Within HSE12s, the Mg_In defect (site 2 of 2) in InPd (space group P6/mmm) (1 in 18) is found to have a D(E) averaged from about 0.4 eV below to about 0.4 eV above EF of 0.353 states/eV per atom.
Within SG4, NiNbAs (space group Pnma) is found to have a D(E) averaged from about 0.4 eV below to about 0.4 eV above EF of 0.418 states/eV per atom.
P substituting for Si in Sc2SiTe (space group R-3m) (1 in 7) was studied in HSE12, where its D(E) averaged from about 0.4 eV below to about 0.4 eV above EF equals 0.132 states/eV per atom.
Within AM05, W4TaGe2Si8 (space group I4/mmm) is found to have a D(E) averaged from about 0.4 eV below to about 0.4 eV above EF of 0.190 states/eV per atom.
A neutral H interstitial in HfTi2C2N (space group I4mm) (30-atom cell) was studied in r2SCAN+SOC, where its D(E) averaged from about 0.4 eV below to about 0.4 eV above EF equals 0.257 states/eV per atom.
Within r2SCAN+rVV10, TaCuZn2 (space group Cmmm) is found to have a D(E) averaged from about 0.4 eV below to about 0.4 eV above EF of 0.353 states/eV per atom.
NbTi4Hf2N7 (space group I4mm) was studied in r²SCAN, where its D(E) averaged from about 0.4 eV below to about 0.4 eV above EF equals 0.401 states/eV per atom.
Within r2SCAN-L, LuScNb2Si2 (space group P4mm) is found to have a D(E) averaged from about 0.4 eV below to about 0.4 eV above EF of 0.748 states/eV per atom.
IrCa2Si (space group R3m) was studied in r²SCAN, where its D(E) averaged from about 0.4 eV below to about 0.4 eV above EF equals 0.687 states/eV per atom.
Within HSE, a neutral Ag-on-Hf antisite in HfAg3S4 (space group P-43m) (32-atom cell) is found to have a D(E) averaged from about 0.4 eV below to about 0.4 eV above EF of 0.591 states/eV per atom.
Within MGGAC, Al4Co (space group I4/mmm) is found to have a D(E) averaged from about 0.4 eV below to about 0.4 eV above EF of 0.362 states/eV per atom.
The Fe_Rh defect in RhTiSc (space group P4/nmm) (1 in 8) was studied in HISS, where its D(E) averaged from about 0.4 eV below to about 0.4 eV above EF equals 0.418 states/eV per atom.
Within HSE, Sn substituting for Al (next to 6 Al and 6 Cr) in HfCrAlC (space group P-6m2) (1 in 8) is found to have a D(E) averaged from about 0.4 eV below to about 0.4 eV above EF of 0.235 states/eV per atom, a degree of spin polarisation around EF of -4.29 %, a net μ_spin per cell of 17.24 μ_B and a highest spin moment of any atom of 2.364 μ_B.
Within r²SCAN, LuLi4Ag (space group P6/mmm) is found to have a D(E) averaged from about 0.4 eV below to about 0.4 eV above EF of 0.540 states/eV per atom.
A neutral S-on-Sn antisite (site 1 of 4) in Sn4S3Se2Te3 (space group P3m1) (36-atom cell) was studied in r2SCAN+SOC, where its D(E) averaged from about 0.4 eV below to about 0.4 eV above EF equals 0.179 states/eV per atom.
A neutral O interstitial in HfNiZn11 (space group P-1) (26-atom cell) was studied in PBEsol+U, where its D(E) averaged from about 0.4 eV below to about 0.4 eV above EF equals 0.296 states/eV per atom.
Sc2N (space group R-3m) was studied in BEEF-vdW, where its D(E) averaged from about 0.4 eV below to about 0.4 eV above EF equals 0.815 states/eV per atom.
ordered Sn0.5Si0.1Ge0.4 (space group Cm) was studied in r²SCAN, where its D(E) averaged from about 0.4 eV below to about 0.4 eV above EF equals 0.074 states/eV per atom and its SnGe–SnSi mixing energy (Cm endmembers as reference) equals 3.160 meV per atom.
The Ti_Zr defect in GaRhRuZr (space group F-43m) (1 in 8) was studied in r²SCAN, where its D(E) averaged from about 0.4 eV below to about 0.4 eV above EF equals 0.146 states/eV per atom.
Within HISS, AlAg5 (space group Cmmm) is found to have a D(E) averaged from about 0.4 eV below to about 0.4 eV above EF of 0.249 states/eV per atom.
A neutral Sr-on-In antisite (6-fold site) in SrIn5 (space group F-43m) (24-atom cell) was studied in DFT-LDA, where its D(E) averaged from about 0.4 eV below to about 0.4 eV above EF equals 0.503 states/eV per atom.
Within HSE, the Ga_Al defect (site 4 of 4) in Al9Ag2Ti (space group P4/mmm) (5.56% Ga) is found to have a D(E) averaged from about 0.4 eV below to about 0.4 eV above EF of 0.328 states/eV per atom.
Within GGA-PBEsol, the neutral Pt_Mg defect (site 3 of 3) in Pt6MnMg5 (space group Immm) (24-atom cell) is found to have a D(E) averaged from about 0.4 eV below to about 0.4 eV above EF of 0.337 states/eV per atom, a degree of spin polarisation around EF of 9.09 %, a net μ_spin per cell of 8.815 μ_B and a highest spin moment of any atom of 3.821 μ_B.
Within r2SCAN+rVV10, the Mn_Mg defect in Ti2Zr3Mg (space group P4/mmm) (1 in 4) is found to have a D(E) averaged from about 0.4 eV below to about 0.4 eV above EF of 1.120 states/eV per atom, a degree of spin polarisation around EF of -1.40 %, a net μ_spin per cell of 4.242 μ_B and a highest spin moment of any atom of 4.338 μ_B.
The Sn_Cr defect in C15 Cr2Nb (space group Fd-3m) (1 in 16) was studied in rVV10, where its D(E) averaged from about 0.4 eV below to about 0.4 eV above EF equals 1.028 states/eV per atom.
The Ag_Mg defect in InScMgCa (space group F-43m) (1 in 8) was studied in HSE, where its D(E) averaged from about 0.4 eV below to about 0.4 eV above EF equals 0.443 states/eV per atom.
LaPt2B (space group P3212) was studied in TM, where its D(E) averaged from about 0.4 eV below to about 0.4 eV above EF equals 0.324 states/eV per atom.
The Si_Ge defect (9-fold site) in Rh6LaGe4 (space group P-6m2) (12.5% Si) was studied in HSE, where its D(E) averaged from about 0.4 eV below to about 0.4 eV above EF equals 0.273 states/eV per atom.
The neutral V_Nb defect in AlZn2Nb (space group P4/mmm) (32-atom cell) was studied in GGA-PBEsol, where its D(E) averaged from about 0.4 eV below to about 0.4 eV above EF equals 0.246 states/eV per atom.
Within rVV10, a neutral Pt vacancy (site 2 of 5) in Pt5S4Se5Te (space group P3m1) (45-atom cell) is found to have a D(E) averaged from about 0.4 eV below to about 0.4 eV above EF of 0.367 states/eV per atom.
The Ru_Ir defect in Ir3Ba2O9 (space group I23) (1 in 6) was studied in r2SCAN+D3(BJ), where its D(E) averaged from about 0.4 eV below to about 0.4 eV above EF equals 0.521 states/eV per atom.
Within MS-PBEl, TaTi3C2N2 (space group R-3m) is found to have a D(E) averaged from about 0.4 eV below to about 0.4 eV above EF of 0.355 states/eV per atom.